| crystal | system | method | remark | result |
|---|---|---|---|---|
| Si(100)-(2×1), with one H on each dimer atom | recoil ejection of SiH from the surface, kick 25° from the outward normal at a random open azimuth to the group SiH as a whole, which has 3 Si-Si bonds to the surface and whose Si lies 1.39 Å below the highest atom, 1.18 nm² cell at 0 K, one trajectory after a recoil of 9.44 eV | r2SCAN molecular dynamics | - | magnetic moment summed over the atomic spheres of the SiH at 124.85 fs 0.24 μB; magnetic moment summed over the atomic spheres of the SiH at 175.49 fs 0.28 μB; magnetic moment summed over the atomic spheres of the SiH at 232.69 fs 0.28 μB |
| isolated neutral N–Pb diatomic system | energies in the center-of-mass system, collision at zero impact parameter, lowest state found | scalar-relativistic CCSD(T) | not checked against measurements; lacks spin-orbit coupling, which matters here | closest-approach distance at 1 eV 1.578 Å; closest-approach distance at 3 eV 1.508 Å; closest-approach distance at 10 eV 1.365 Å; closest-approach distance at 30 eV 1.176 Å; closest-approach distance at 100 eV 0.928 Å; closest-approach distance at 300 eV 0.702 Å |
| the gas-phase reaction InMe2(NEtMe) → InMe2 + NEtMe | - | a collision-limit estimate on ωB97M(2)//PBE0-D3(BJ) | not checked against measurements | log10 of the upper-bound first-order rate constant (s⁻¹) in the high-pressure limit at 200 °C -10.2; log10 of the upper-bound first-order rate constant (s⁻¹) in the high-pressure limit at 300 °C -5.0; log10 of the upper-bound first-order rate constant (s⁻¹) in the high-pressure limit at 400 °C -1.3 |
| reaction tmm* + O* → CH2C(CH)CH2* + OH* on Ru(10-15) | tmm: trimethylenemethane | optB88-vdW//rev-vdW-DF2 | the same calculation in rev-vdW-DF2 missed its lab check | activation barrier with respect to the separately adsorbed reactants 1.76 eV |